At the r2SCAN+D3(BJ)-ATM level, BaZn2Bi2 (I4/mmm) shows an atomic volume of 27.9 Å³ per atom.
According to PBEsol+DMFT, Mn7Fe (Fm-3m, cubic) has a largest persistent d-electron local moment in the paramagnet of 0.586 Bohr magnetons and a largest instantaneous d-electron local moment of 2.103 Bohr magnetons.
At the HISS level, the (11-20) La2CoAlO6 surface (R-3, rhombohedral) (slab thickness = 8.0 Å) (remark: doubtful: it includes the strain energy of another functional's geometry) shows a γ_surf of 1.57 J/m^2.
According to r²SCAN, neutral V_In in MgIr2In (Fm-3m, cubic) (calculated in a cell of 32 atoms) has a DOS near EF (about ±0.4 eV) of 0.533 states/eV per atom.